Simulation summary

Crystal & System & Theory & Remark & Gallium-71 quadrupolar coupling C_Q [MHz] & Quadrupole asymmetry parameter η \\
\hline
glassy InGaZnO4 & Ga atom (neighbours O at 1.85, 1.85 and 1.87 Å; H at 1.59 Å; nearest metal Ga at 3.03 Å; 1.59 Å from the defect) at an O vacancy holding two H (charge 0; as two H on metals; the missing O was bonded to 1 In and 2 Ga; nearest metals Ga at 2.0 Å, Ga at 2.0 Å, In at 2.4 Å, Zn at 2.9 Å and Zn at 3.0 Å) & LAK on r2SCAN geometries & such values missed their lab check; a learned potential made the glass & -9.3 & 0.32 \\